At the rVV10 level, Ge2InSbTe5 (P3m1, no. 156) (+1.5% [1-100] uniaxial strain) shows a calculated energy gap of 0.00 eV.